Computed values

We ran r²SCAN+rVV10 on one O atom on free-standing graphene with a four-atom hole (one C and its three neighbours) whose 6 rim atoms each carry one H (remark: only between two bound sites, not for getting free) and found that its zero-point correction to the barrier for crossing the sheet from where the species lands is -0.06 eV.